{"compound": "Ba4GeO3", "space_group": "No. 11", "system": "(101)-oriented surface", "method": "RPBE", "remark": "on (101), N next to Ba, H to Ba and O", "dissociation barrier of adsorbed NH3 (RPBE) [eV]": 0.33, "RPBE energy of the NH3 dissociation transition state relative to the gas-phase molecule and clean surface [eV]": -0.11}